According to r²SCAN with the coupling to phonons, RuFe4Si5 (space group Pmma, no. 51) (spin-orbit: if heavy) has a Sommerfeld coefficient γ (r2SCAN, SOC-corrected where applicable) of 1.90 mJ/(mol K²).
At the r²SCAN with the coupling to phonons level, Nb2TiB (space group Cmcm, no. 63) (spin-orbit: if heavy) shows a Sommerfeld coefficient γ (r2SCAN, SOC-corrected where applicable) of 18.96 mJ/(mol K²).
At the r²SCAN with the coupling to phonons level, Ti4O7 (space group C2/m) (spin-orbit: if heavy) shows a Sommerfeld coefficient γ (r2SCAN, SOC-corrected where applicable) of 7.88 mJ/(mol K²).
At the Eliashberg theory (on r²SCAN's linear response, with PBEsol's spin-orbit correction) level, W8Ta (space group I4/mmm, no. 139) shows a Sommerfeld coefficient γ (r2SCAN, SOC-corrected where applicable) of 8.68 mJ/(mol K²), a superconducting transition temperature from anisotropic Eliashberg theory in r2SCAN, including any correction for spin-orbit coupling of 0.0 K, a λ_e-ph of 0.20, a superconducting T_c within the isotropic approximation to Eliashberg theory of 0.0 K, a λ⟨ω²⟩ (r2SCAN, with any SOC correction) of 85 meV² and an α²F-weighted log-average phonon energy from r2SCAN, including any correction for SOC of 19.0 meV.